Computed values

DD-r2SCAN run on HfZrO4 (Pc), La_Hf–Y_Zr center, ordered phase of the alloy, minimum-energy defect configuration at each q (remark: not checked against measurements) finished: relaxation volume in charge state 0 = 20.7 Å^3, rate of change of formation energy with (001) in-plane biaxial tensile strain at charge 0 = -316 meV/%, formation energy change per unit tensile strain under [100] uniaxial stress, defect charge 0 = -101 meV/%
DFT-HSE06 run on m-HfO2, Te_O defect, charge -1, spin 1/2, on the O site with 3 Hf at a mean 2.08 Å, about C1 symmetry, nucleus: Te with 4 Hf at 2.58 to 2.91 Å and 4 O at 2.68 to 2.95 Å, part of the defect, 2.58 Å from the atom with the most spin (remark: the isotropic part lacks core polarization; in a test radical the isotropic part was over 25% off the all-electron value) finished: smallest-magnitude principal value of the ¹²⁵Te hyperfine tensor = 79.3 MHz, ¹²⁵Te hyperfine coupling, principal component of middle absolute value = 81.2 MHz, principal hyperfine constant A of ¹²⁵Te with the greatest absolute value = 95.0 MHz
r2SCAN-D4/SMD//B3LYP-D4 run on aqueous reaction in which the HO2⁻ anion oxidizes the germanium–silicon bond of the SiGe model cluster Ge(SiH3)F2-SiH3, extra explicit H2O: 3, etchant: 1 mol/L, reaction type: multistep oxidation (remark: this method missed its lab check; rough, as its top isn't a saddle; ωB97M-V's barriers for Ge and SiGe are far above those from measured etch rates) finished: activation free energy at 25 °C (largest rise from the reactants or any earlier minimum, on or off the pathway) = 56.7 kJ/mol, lg(k/s⁻¹) per bond from Eyring theory at 25 °C and c(etchant) = 1 mol/L = 2.9
r2SCAN+rVV10//rev-vdW-DF2 run on CH3CH2I* → C2H5* + I* on Rh(111) with 2.5 Me-amd per nm², 1.57 nm² cell, Me-amd: N,N'-dimethylacetamidinate (remark: not checked against measurements; the slab's lower magnetic state isn't used) finished: ΔEr (each adsorbed species calculated separately) = -1.73 eV
rev-vdW-DF2 on r2SCAN+rVV10 geometries run on hydrogenated amorphous carbon with 36 atomic percent hydrogen (simulated as C96H54), reaction C=C + HCl → C(Cl)-CH of one molecule with one C=C bond, typical 1.36 Å C=C double bond, with 3 C on the attacked C and 3 C on the other C at 117° and 117° to it (remark: the same calculation in r2SCAN+rVV10 missed its lab check on reaction energies; the glass is a bond-switching model) finished: ΔrE relative to the infinitely separated molecule and glass, negative if exoergic = 1.21 eV
rev-vdW-DF2 run on clean Co(0001) single-crystal surface, ordered monolayer of the alcohol C18H38O (R-OH → RO* + ½ H2, R = octadecyl), coverage 5.44 molecules nm⁻², 2 per surface cell (remark: this kind of calculation missed its lab check) finished: SAM thickness (uncoated surface's top atom to molecules' top atom, H atoms excluded) = 23.0 Å
harmonic transition-state theory on rev-vdW-DF2 run on HCOOH(a) → CHOH(a) + O(a) on Ru(0001) precovered with 1.3 2,3-dimethylbutadiene/nm², 1.59 nm² cell, dmbd: 2,3-dimethylbutadiene (remark: this method missed its lab check on clean surfaces' barriers; an adsorbed state may be short-lived) finished: log10 of the reverse rate coefficient in s⁻¹ per surface site at 300 °C, for unit coverages of the reacting species = 1.8
DFT-r2SCAN run on anatase (TiO2), Cr_Ti defect, spin-polarized, total moment 2 μB at charge state +2 and 1 μB at charge state +1 (remark: the same atoms are lower as another defect; the spin is unsure; the host also self-traps holes; such energies were too low in their lab check) finished: vertical photoionization energy for hole emission from charge state +2 = 1.08 eV
HSE06 on r2SCAN geometries run on amorphous In-Ga mixed oxide with a molar In-to-Ga ratio of 1:2, O atom (bonded to 3 In and 1 Ga; 3.61 Å from the defect) at interstitial H (charge +1; as a hydroxyl; nearest metals Ga at 2.3 Å, Ga at 2.4 Å, In at 2.5 Å, Ga at 3.0 Å and In at 3.0 Å) (remark: such values missed their lab check; a learned potential made the glass) finished: ¹⁷O quadrupolar coupling constant C_Q = -1.24 MHz
PBE0-D3(BJ)/SMD//B3LYP-D4 with no outer waters run on aqueous conversion of [Co(C5H7O2)2(H2O)2] (octahedral, quartet, ligand bound by 4 carbonyl O) to [Co(C5H7O2)2(H2O)] (trigonal bipyramidal, quartet, ligand bound by 4 carbonyl O), balanced by liquid water; ligand, in any protonation state: acetylacetonate (remark: not checked against measurements) finished: standard ΔG at 25 °C = 8.7 kJ/mol
ωB97X-D3(BJ) run on intermediate formed when RhF6 undergoes gas-phase ligand exchange with Zn(C2H5)2 to yield Rh(C2H5)F5 and Zn(C2H5)F, quartet, whose only reacting bonds are the old Zn-C and the new Zn-F finished: interatomic distance R(Rh-F) for the bond cleaved during the reaction = 4.69 Å, bond order (Mayer) of the Rh–F bond broken on going from reactants to products = 0.00, interatomic distance R(Zn-C) for the bond cleaved during the reaction = 2.31 Å, bond order (Mayer) of the Zn–C bond broken on going from reactants to products = 0.38, rhodium–carbon distance for the bond that the reaction forms = 4.07 Å, Rh-C Mayer bond order (bond formed by the reaction) = 0.00
CCSD(T)//ωB97X-D3(BJ) run on gas-phase formation of HfClF3 and HCl from HfCl2F2 and HF by protonolysis (remark: the same calculation in ωB97M-V missed its lab check on transition metals' reaction enthalpies) finished: reaction enthalpy ΔHr (298 K) = -21.4 kJ/mol
r2SCAN+rVV10//rev-vdW-DF2 run on reaction AlH3(N(CH3)3)* → AlH3* + N(CH3)3* on Al-terminated Al3Ta(110) precovered with 15.1 F per nm², in-plane cell area 1.4 nm² (remark: the same calculation in rev-vdW-DF2 missed its lab check on clean surfaces' barriers; the layer has a lower arrangement that the search missed; the surface itself rearranges; counts from the reactant's rearranged layer; the top may be too high, as its layer is in a higher form than the reactant's; the search may have missed a lower arrangement of the layer; may include a further rebuilding of the surface; any barrier to entering the layer is left out; only an estimate, as no saddle converged) finished: ETS − E(gas-phase reactant) = -0.68 eV
DFT-PBEsol run on low-cristobalite SiO2(101) (single-silanol coverage: 4.9 nm⁻²), band of the rock of CH3 bonded to In (mixed with the motion of the slab's own bonds; 3 modes per cell) at the reacting site after the step O-SiMe3* + InMe3 → O-InMe2* + SiMe4 (earlier: SiMe3(NMe2) binds at O-H and loses NMe2 as HNMe2), in-plane cell area of 1.6 nm² (remark: such values missed their lab check in r2SCAN+rVV10; another conformer than in r2SCAN+rVV10; the product may have lower forms; less sure, as it couples to atoms that were held) finished: intensity-weighted band centre (harmonic) = 719 cm⁻¹
transition-state theory on r2SCAN+rVV10 run on isolated manganese adatom on the (110) surface of tungsten subjected to 1.5% tensile biaxial strain (remark: not checked against measurements) finished: k_hop per path along the easiest direction (T = 25 °C) = 2.7e+06 s⁻¹, k_hop per path along the easiest direction (T = 100 °C) = 4.3e+07 s⁻¹, k_hop per path along the easiest direction (T = 250 °C) = 9.9e+08 s⁻¹, k_hop per path along the easiest direction (T = 400 °C) = 5.6e+09 s⁻¹
PBEsol on HSE06 geometries run on 3C-SiC, Cr_Si defect, 3C polytype, charge 0, spin 1, about Td symmetry, nucleus: Si with 4 C at 1.88 to 1.89 Å, 3.09 Å from the atom with the most spin, mean of 12 alike finished: spin density integrated over the atom's Voronoi cell = 0.011 electrons
DFT-HSE06 run on AlAs, Ni_Al defect, ground-state configuration in each charge state (remark: not checked against measurements) finished: acceptor ionization energy (0/-) = 0.46 eV, linear pressure coefficient of ε(0/-1) − E_VBM = 20 meV/GPa, pressure derivative of the (0/-1) level depth below the conduction-band minimum = -41 meV/GPa
DFT-r2SCAN run on amorphous In-Ga mixed oxide with a molar In-to-Ga ratio of 1:5, O atom (bonded to 1 In and 2 Ga; 3.99 Å from the defect) at an O vacancy holding two H (charge +2; as one H on metal and a hydroxyl; the missing O was bonded to 1 In and 2 Ga; nearest metals Ga at 1.8 Å, Ga at 1.9 Å, In at 2.5 Å, Ga at 3.2 Å and Ga at 3.6 Å) (remark: such values missed their lab check; a learned potential made the glass) finished: ¹⁷O quadrupolar coupling constant C_Q = 5.23 MHz, quadrupolar asymmetry = 0.33
optB88-vdW on rev-vdW-DF2 geometries run on bare monoclinic ZrO2(001), ordered monolayer of the amine C12H27N (R-NH2 → RNH2*, R = dodecyl), 2.48 molecules per nm², 2 per cell (remark: this kind of calculation missed its lab check; such changes were mostly too negative; the surface may rebuild to a lower form; includes a rearrangement of the surface) finished: ΔΦ (vacuum level shift, no band bending) = -1.46 eV
r2SCAN+rVV10 run on amorphous GeO2, one H2O molecule, at one cell's bottleneck, in a ring of 9 Ge and 9 O atoms, centred 2.26 Å from the nearest atom of the undisturbed glass, closest contact H to O 1.86 Å (remark: not checked against measurements; a learned potential made the glass; a lower path may be missing) finished: energy barrier for permeation from the gas phase to the highest saddle point on the most favourable path through the glass = -0.19 eV, ETS − E_min for diffusion (TS: highest point of the easiest path through the glass, min: lowest-energy site) = 0.76 eV, ZPE correction to the permeation barrier = 0.11 eV
r2SCAN on PBEsol geometries run on Mo (Im-3m), randomly distributed Ag_Mo substitutional defects, concentration of 3.0 per 100 host sites finished: approximate Mo share of the projected DOS at the Fermi level = 98 %, approximate Ag share of the projected DOS at the Fermi level = 2 %
G0W0@ωB97X-D3(BJ)//ωB97X-D3(BJ) run on gaseous CuCl(NMe3), name: chloro(trimethylamine)copper (remark: not checked against measurements) finished: binding energy of occupied level 1 counted down from the HOMO, degenerate levels counted once = 8.5 eV, binding energy of occupied level 2 counted down from the HOMO, degenerate levels counted once = 8.8 eV, binding energy of occupied level 3 counted down from the HOMO, degenerate levels counted once = 9.6 eV, binding energy of occupied level 4 counted down from the HOMO, degenerate levels counted once = 10.4 eV, binding energy of occupied level 5 counted down from the HOMO, degenerate levels counted once = 10.7 eV, binding energy of occupied level 6 counted down from the HOMO, degenerate levels counted once = 12.3 eV
ωB97M-V//r2SCAN+rVV10 run on acetic acid adsorbed on bare β-Si3N4(10-10), coverage 0.76 per nm², reacted: split into C2H3O2 (on Si) and H (on N), 1 O-H bond opened (remark: not checked against measurements; other products may be lower) finished: reactive chemisorption energy, gas-phase reference (negative = exothermic) = -5.78 eV
HSE06 on r2SCAN geometries run on amorphous In-Zn oxide (In:Zn = 1:1), O atom (of a hydroxyl; neighbours Zn at 2.00 Å (which has 4 O), In at 2.20 Å (5 O), In at 2.22 Å (5 O); H at 1.009 Å; 1.01 Å from the defect) at an O vacancy holding two H (charge +2; as one H on metal and a hydroxyl; the missing O was bonded to 2 In and 2 Zn; nearest metals Zn at 1.9 Å, In at 2.1 Å, Zn at 2.6 Å, In at 3.0 Å and In at 3.6 Å) (remark: such values missed their lab check; a learned potential made the glass) finished: ¹⁷O quadrupolar coupling constant C_Q = -3.64 MHz, quadrupolar asymmetry = 0.42